DFT (r2SCAN) predicts that the (001) facet of ReTeSe (P-1) has a valence band maximum below the vacuum level of 5.04 eV.
r2SCAN, against HSE06's band edges gives the point defect Li_Cd in CdGaON (Pca2_1) an acceptor level position above Ev of 0.83 eV and a deepest defect level measured from the nearest band edge of 0.82 eV.